C1 Si1 (P-6m2, no. 187) by MACE-MPA-0 (machine-learned potential) => energy relative to the P3m1 structure 1302 meV/atom